Simulation summary

An N atom (in H6NSi3; bonded to 3 Si, and to Pd of the surface) of reacted trisilylamine (split into H6NSi3 (on Pd) and 3 × H (on Pd)) on clean Pd(111) surface (at a coverage of 0.95/nm²) was studied in r2SCAN+rVV10 (remark: other products may be lower), where its shortest bond length N-Si equals 1.79 Å, its longest bond length N-Si equals 1.80 Å, its bond length N-Pd (to the surface) equals 2.30 Å and its height above the adsorbate-free surface's top heavy atom equals 2.2 Å.
Within r2SCAN+rVV10, a surface N atom (bonded to 3 Si; 2.1 Å below the adsorbate-free surface's top heavy atom) beside reacted AlMe3 (split into CH3Al (on N) and 2 × CH3 (on Si)) on bare (10-10) β-Si3N4 (at a coverage of 0.76/nm²) (remark: other products may be lower) is found to have a shortest bond length N-Si of 1.71 Å and a longest bond length N-Si of 1.74 Å.